Calculated properties

MACE-MPA-0 (machine-learned potential) run on trigonal ordered CuIn0.5Ga0.5O2 (P-3m1) (remark: without LO-TO splitting) finished: highest optical phonon frequency at Γ = 658 1/cm
PBE run on orthorhombic ordered Mg0.25Zn0.5Hg0.25Se (Pmm2), (001) biaxial strain, ε_∥ = +1%, ε_⊥ = 0 (remark: without LO-TO splitting) finished: highest optical phonon frequency at Γ = 283 1/cm
PET-MAD-S 1.6+D3(BJ) (machine-learned potential) run on cubic SnRbBr3 (Pm-3m), +1% (111) biaxial strain (remark: without LO-TO splitting) finished: highest optical phonon frequency at Γ = 68 1/cm
SevenNet-0 (machine-learned potential) run on rhombohedral Cu3ZnMg2 (R-3m) (remark: without LO-TO splitting) finished: highest optical phonon frequency at Γ = 285 1/cm